{"formula": "ordered In0.5Al0.5N", "sg": "Pmc21, no. 26", "case": "-2.4% biaxial strain parallel to (010)", "xc": "SevenNet-0 (machine-learned potential)", "E_strain [meV atom⁻¹]": 13.98, "mean in-plane normal stress in the tension-positive convention [GPa]": -7.194}